At the r²SCAN level, Y25Sb5Se18Cl2 (P1) (far pair) shows a D(E) averaged from about 0.4 eV below to about 0.4 eV above E_F of 0.473 states/eV per atom.
According to HSE, a neutral vacant Sc site (next to 3 Ag, 1 Cu, 4 Pt and 6 Sc) in CuAgPt2Sc4 (R-3m) (cell size N_atoms = 32) has a D(E) averaged from about 0.4 eV below to about 0.4 eV above E_F of 0.542 states/eV per atom.
At the HSE level, a neutral Se-on-Te antisite (site 1 of 2) in Sc6Si2Te3Se (P-1) (36-atom cell) shows a D(E) averaged from about 0.4 eV below to about 0.4 eV above E_F of 0.299 states/eV per atom.
At the r²SCAN level, Cu3CrSe4 (P-43m) shows a D(E) averaged from about 0.4 eV below to about 0.4 eV above E_F of 0.396 states/eV per atom, a near-E_F spin polarization of 56.56 % and a largest atomic spin magnetic moment of 1.843 μ_B.
At the BEEF-vdW level, CsCl-type InPd shows a D(E) averaged from about 0.4 eV below to about 0.4 eV above E_F of 0.341 states/eV per atom.
At the GGA-PBEsol level, InZnRhZr (F-43m) shows a D(E) averaged from about 0.4 eV below to about 0.4 eV above E_F of 0.424 states/eV per atom.
At the DFT-LDA level, a Mn-on-Al substitution in L12 AlNi3 (1/8 substitution) shows a D(E) averaged from about 0.4 eV below to about 0.4 eV above E_F of 1.116 states/eV per atom, a near-E_F spin polarization of -1.55 %, a total spin magnetic moment of the cell of 5.802 μ_B and a largest atomic spin magnetic moment of 2.523 μ_B.
According to rev-vdW-DF2, SnPtS3Te (P3m1) has a D(E) averaged from about 0.4 eV below to about 0.4 eV above E_F of 0.367 states/eV per atom.
At the r²SCAN level, Li substituting for Mn in AlB2-type MnB2 (P6/mmm) (1 in 8) (remark: not the ground state) shows a D(E) averaged from about 0.4 eV below to about 0.4 eV above E_F of 0.298 states/eV per atom, a near-E_F spin polarization of 0.05 %, a total spin magnetic moment of the cell of 14.82 μ_B and a largest atomic spin magnetic moment of 2.948 μ_B.
At the GGA-PBEsol level, In12YCa3 (P4/mmm) (remark: doubtful) shows a D(E) averaged from about 0.4 eV below to about 0.4 eV above E_F of 0.468 states/eV per atom.
According to r²SCAN, a neutral La self-interstitial in La4GeP2Se (P2/m) (cell size N_atoms = 32) has a D(E) averaged from about 0.4 eV below to about 0.4 eV above E_F of 0.296 states/eV per atom.
At the r²SCAN+rVV10 level, a neutral vacant Ga site (9-fold site) in Ga5RhZr3 (P31m) (cell size N_atoms = 27) shows a D(E) averaged from about 0.4 eV below to about 0.4 eV above E_F of 0.365 states/eV per atom.
According to BEEF-vdW, MoVSi (P-62m) has a D(E) averaged from about 0.4 eV below to about 0.4 eV above E_F of 0.637 states/eV per atom.
According to GGA-PBEsol, a neutral Pd-on-Ca antisite in PdPt3Ca2Si4 (C222) (cell size N_atoms = 30) has a D(E) averaged from about 0.4 eV below to about 0.4 eV above E_F of 0.423 states/eV per atom.
At the N12 level, a neutral As self-interstitial in Pd4La2GeAs3 (P-4m2) (cell size N_atoms = 30) shows a D(E) averaged from about 0.4 eV below to about 0.4 eV above E_F of 0.445 states/eV per atom.
According to r²SCAN+D3(BJ), an As-on-Se substitution (site 1 of 5) in W2Nb2S3Se5 (Pm) (1/10 substitution) has a D(E) averaged from about 0.4 eV below to about 0.4 eV above E_F of 0.427 states/eV per atom.
According to WC, ZrHf3O (Pm-3m) has a D(E) averaged from about 0.4 eV below to about 0.4 eV above E_F of 0.777 states/eV per atom.
According to HSE, InRu3Ta2 (P4/mmm) has a D(E) averaged from about 0.4 eV below to about 0.4 eV above E_F of 0.613 states/eV per atom.
At the r²SCAN+SOC level, NiBa2P (R3m) shows a D(E) averaged from about 0.4 eV below to about 0.4 eV above E_F of 0.603 states/eV per atom.
According to HISS, In4NiPd (Fmmm) has a D(E) averaged from about 0.4 eV below to about 0.4 eV above E_F of 0.325 states/eV per atom.
According to DFT-LDA, a neutral vacant In site in InIr7 (Fm-3m) (cell size N_atoms = 32) (remark: doubtful) has a D(E) averaged from about 0.4 eV below to about 0.4 eV above E_F of 0.857 states/eV per atom.
At the GGA-PBEsol level, PtNiRu6W4 (P1) shows a D(E) averaged from about 0.4 eV below to about 0.4 eV above E_F of 0.997 states/eV per atom and a W2Ru3Ni–W2Ru3Pt mixing energy (Cm endmembers as reference) of -0.846 meV per atom.
At the r²SCAN level, N substituting for C (next to 2 Ge and 2 Si) in Ge3Si7C2 (Cm) (1 in 6) shows a D(E) averaged from about 0.4 eV below to about 0.4 eV above E_F of 0.090 states/eV per atom.
According to HSE, V2TiHfGe2 (I4mm) has a D(E) averaged from about 0.4 eV below to about 0.4 eV above E_F of 0.415 states/eV per atom.
According to AM05, an O-on-N substitution (next to 2 Ti and 4 Zr) in ordered Zr0.75Ti0.25N (C2/m) (6.25% O doping) has a D(E) averaged from about 0.4 eV below to about 0.4 eV above E_F of 0.372 states/eV per atom.
According to r²SCAN, a neutral Zr-on-Pd antisite in ZrPdSb (Pnma) (24-atom cell) has a D(E) averaged from about 0.4 eV below to about 0.4 eV above E_F of 0.538 states/eV per atom.
At the GGA-PBEsol level, GaIr3Y2Si4 (P-4m2) shows a D(E) averaged from about 0.4 eV below to about 0.4 eV above E_F of 0.477 states/eV per atom.
According to r²SCAN, a Ge-on-C substitution (next to 3 Nb and 3 Ta) in TaNb2VC4 (R-3m) (1/16 substitution) has a D(E) averaged from about 0.4 eV below to about 0.4 eV above E_F of 0.399 states/eV per atom.
According to SOGGA, SnPd5 (C2/m) has a D(E) averaged from about 0.4 eV below to about 0.4 eV above E_F of 0.808 states/eV per atom.
According to HSE03, a Pd-on-Ru substitution in Cu2CoRu (P4/mmm) (1/9 substitution) has a D(E) averaged from about 0.4 eV below to about 0.4 eV above E_F of 0.495 states/eV per atom, a near-E_F spin polarization of -17.69 % and a largest atomic spin magnetic moment of 2.260 μ_B.
At the r²SCAN level, a Zn-on-In substitution in rock salt InTe (1/16 substitution) shows a D(E) averaged from about 0.4 eV below to about 0.4 eV above E_F of 0.403 states/eV per atom.
At the HSE level, CaScMg4Cu4 (P-1) shows a D(E) averaged from about 0.4 eV below to about 0.4 eV above E_F of 0.451 states/eV per atom and a highest zone-center phonon frequency of the computed cell of 264.6 cm-1.